LC-ωPBE run on Lu4S4TeSe in C2/m, No. 12 (remark: doubtful: it includes the strain energy of another functional's geometry) finished: formation energy referenced to the Immm phases of Lu2S2Se and Lu2S2Te = 13.03 meV per atom